First-principles data

MgGa2 (space group I4/mmm), Zn substituting for Mg, 1 in 9 by DFT-PBEsol => ΔE_sub 0.31 eV
In5La3Ni (space group No. 157), Tl at the In position (9-fold site), 1 of 15 replaced by SevenNet-0 (machine-learned potential) => ΔE_sub 0.25 eV
Co3NiSi2 (space group No. 31), Fe at the Co position (site 2 of 3), 1 of 12 replaced by DFT-PBEsol => ΔE_sub 0.24 eV
As3Ni4Y2Zn (space group No. 21), Cu at the Ni position (site 2 of 3), 1 of 12 replaced by r2SCAN+rVV10 (remark: doubtful: it includes the strain energy of another functional's geometry) => ΔE_sub 0.36 eV
CdCu2GeTe4 (space group No. 121), Hg at the Cu position, 1 of 8 replaced by AM05 (remark: doubtful: it includes the strain energy of another functional's geometry) => ΔE_sub 0.28 eV
CaI6Mn2 (space group No. 162), Se at the I position, 1 of 18 replaced by r2SCAN+rVV10 => ΔE_sub 1.55 eV
Ti4IrAu (space group P4/mmm), Cu substituting for Ir, 1 in 4 by DFT-PBEsol => ΔE_sub 1.66 eV
Ge4S3Se5Sn4 (space group No. 6), P at the S position (site 2 of 3), 1 of 6 replaced by r2SCAN+rVV10 => ΔE_sub 1.57 eV